Calculated properties

Cd4Mg2Se3STe2 (C2) by GGA-PBEsol -> lowest zone-center optical phonon frequency (negative if imaginary) 37.77 cm^-1
CGe3Si2 (P3m1, no. 156), -0.5% (10-10) biaxial strain by r2SCAN meta-GGA -> cell volume per atom 18.0 Å³ per atom
NiAl3 (C2/m), -1% uniaxial strain along [100] by r2SCAN meta-GGA -> calculated band-gap energy 0.00 eV; vs lab value: unstrained NiAl3 (Pnma): band gap = 0 eV (metallic, no gap)
AlCuYZn (R3m, no. 160) by GGA-PBEsol -> density of electronic states g(E) within roughly 0.2 eV on either side of the Fermi level 0.559 states/eV per atom, ⟨vF⟩ 4.884 10⁵ m/s, Voigt–Reuss–Hill shear modulus 36.63 GPa, Hill-averaged Young's modulus 95.17 GPa, single-crystal elastic constant C11 172.2 GPa, single-crystal elastic constant C12 57.86 GPa
Cd3HgSe4TeZn (Cm, no. 8) by r2SCAN meta-GGA -> hole effective mass (harmonic mean over directions) 0.175 m0, ω_max(Γ) of the simulation cell 205.9 cm^-1, ΔE_mix vs. Cm Cd3Hg2Se4Te and Cm Cd3Zn2Se4Te 4.779 meV/atom
AlF4Ga3O4 (P3m1, no. 156) by rVV10 -> hole effective mass (harmonic mean over directions) 2.434 m0, Voigt–Reuss–Hill shear modulus 52.03 GPa, Hill-averaged Young's modulus 139.3 GPa, single-crystal elastic constant C11 241.4 GPa, single-crystal elastic constant C12 152.3 GPa
Fe2P-type GePd2, (0001) plane strained biaxially by -3%, remaining dimensions unchanged by rev-vdW-DF2 -> density of electronic states g(E) within roughly 0.2 eV on either side of the Fermi level 0.207 states/eV per atom, ΔE vs. the undeformed cell 34.55 meV/atom, mean in-plane stress σ∥ (positive = tensile) -13.16 GPa
ZrNbWPd (Immm) by HSEsol -> density of electronic states g(E) within roughly 0.2 eV on either side of the Fermi level 0.572 states/eV per atom
IrMgMnZr (F-43m, no. 216) by rMGGAC -> total magnetic moment per atom 1.00 μB per atom
NbPt2 (Cmcm, no. 63) by SevenNet-0 (machine-learned potential) (remark: without LO-TO splitting) -> highest-frequency Γ mode without LO–TO splitting 149 cm^-1
Hg4OTe3 (P3m1, no. 156) by vdW-DF2 -> formation energy per atom 0.08 eV atom⁻¹
Cd3S2Te2Zn (R3m, no. 160) by HSE06 hybrid DFT -> calculated direct gap Eg,dir 0.942 eV